Computed values

With DFT-PBEsol, we obtain for an Au adatom on V(110) a shortest interatomic distance to V at the top of the lowest hopping barrier of 2.50 Å, a Δz from the clean surface's topmost atom, at the saddle point of the hop with the lowest activation energy of 2.03 Å, a Bader partial charge at the lowest-barrier hop's transition state of -0.69 e and an unsigned Hirshfeld spin moment of the adatom in the transition state for the easiest hop of 0.00 μ_B.